Simulation summary

With PBEsol, we obtain for trigonal InGa2N3 (P3m1) (remark: doubtful: it includes the strain energy of another functional's geometry) a formation energy of -0.30 eV per atom. With PBE, we obtain for infinite-layer CaFeO2 (P4/mmm) a formation energy of -2.00 eV per atom. Calculations on L12 PtFe3 (Pm-3m) with PBEsol yield a formation energy of -0.03 eV per atom. Calculations on orthorhombic Cu5AgSn2 (Pmm2) with PBE yield a formation energy of 0.03 eV per atom. With MACE-MPA-0 (machine-learned potential), we obtain for rhombohedral ordered Ga0.4Al0.6P0.8As0.2 (R3m) a formation energy of -0.52 eV per atom. With PBEsol, we obtain for ScInS2Se (P2/m) a formation energy of -1.01 eV per atom. Calculations on BiSb3S3Te3 (R3m) with LDA (remark: doubtful: it includes the strain energy of another functional's geometry) yield a formation energy of -0.18 eV per atom. Calculations on trigonal Hg6SSe5 (P3m1) with PBE (remark: doubtful) yield a formation energy of -0.23 eV per atom. Calculations on rhombohedral Zr3Sn3N8 (R-3m) with PET-OMat-S (machine-learned potential) yield a formation energy of -0.62 eV per atom. Calculations on tetragonal PbCaZr2O6 (I-42m) with r2SCAN yield a formation energy of -3.16 eV per atom. Calculations on tetragonal ordered Ge0.8Sn0.2 (I-4m2) with PBEsol (remark: doubtful: it includes the strain energy of another functional's geometry) yield a formation energy of 0.05 eV per atom. With PBE+D3(BJ), we obtain for trigonal In2GaTe4 (P3m1) a formation energy of -0.20 eV per atom. Calculations on In5PdSn2 (Pmm2) with PBE yield a formation energy of -0.03 eV per atom. With LDA, we obtain for hexagonal NbMoSe2Te2 (P-6m2) (remark: doubtful: it includes the strain energy of another functional's geometry) a formation energy of -0.60 eV per atom. Calculations on tetragonal AlTaO4 (P-4m2) with PBE yield a formation energy of -2.67 eV per atom. Experiment gives Cs2O (R-3m) a formation enthalpy of -346 kJ/mol, or -1.195 eV/atom (hexagonal, 298 K). With r2SCAN, we obtain for anti-CdCl2-type Cs2O a formation energy of -1.12 eV per atom. With PBEsol, we obtain for hexagonal Na6NP (P-6m2) a formation energy of 0.02 eV per atom. With r2SCAN+SOC, we obtain for hexagonal HfAg3 (P63/mmc) (remark: doubtful: it includes the strain energy of another functional's geometry) a formation energy of 0.19 eV per atom. With PBE+D3(BJ), we obtain for hexagonal PbCdSe2 (P-6m2) a formation energy of -0.25 eV per atom. Calculations on rhombohedral MgAl2As2 (R-3m) with r2SCAN yield a formation energy of -0.48 eV per atom. With r2SCAN, we obtain for TaNF (Cmmm) (remark: doubtful: it includes the strain energy of another functional's geometry) a formation energy of -1.66 eV per atom. With vdW-DF-cx, we obtain for monoclinic LiScAlNbO6 (Pm) a formation energy of -3.09 eV per atom. Calculations on Sn2SSe (Cm) with revPBE+SOC (remark: doubtful: it includes the strain energy of another functional's geometry) yield a formation energy of -0.34 eV per atom. With PBEsol, we obtain for rhombohedral ordered InP0.4Sb0.6 (R3m) a formation energy of -0.08 eV per atom.